Sc6Ru5Sb (Immm) | r²SCAN | interband ε2 averaged over 800–2500 nm: 39